Calculations on a polar o-phase (Pca21) ZrO2 (100) film with 6 layers of metal ions and vacuum on both sides (c as the polar axis, unpassivated) with r2SCAN+rVV10 (remark: not checked against measurements) yield a mean bond length in cation layer 1 (counted from the surface, mean of both faces) of 2.056 Å, a mean bond length in cation layer 2 (counted from the surface, mean of both faces) of 2.119 Å and a mean bond length in cation layer 3 (counted from the surface, mean of both faces) of 2.133 Å.